Pb2CdUO6 (space group P21/c) was studied in r2SCAN + spin-orbit coupling, where its intrinsic electrical conductivity divided by the relaxation time at 900 K equals 0.00030 ×10¹⁸ per Ω m s. NaC2O3N2H3 (space group P21/m) was studied in r2SCAN, where its electronic dielectric constant equals 2.94, its ε0 − ε∞ equals 2.19, its refractive index (RI) equals 1.71, its optical birefringence equals 0.657, its sub-gap reflectivity R equals 0.069 and its electronic polarisability equals 10.3 Å³ per formula unit. Within PBEsol + spin-orbit coupling, Hf3 Se2 (space group I4/mmm) is found to have a superconducting Tc for a Coulomb pseudopotential of 0.10 of 0.00 K and a superconducting Tc for a Coulomb pseudopotential of 0.16 of 0.00 K. wolframite-type InVO4 (space group P2/c) was studied in r2SCAN (remark: has imaginary modes), where its wavenumber of the most imaginary phonon mode equals -40 cm-1, its ω_max equals 876 cm-1 and its highest long-wavelength LO phonon frequency ωLO equals 863 cm-1.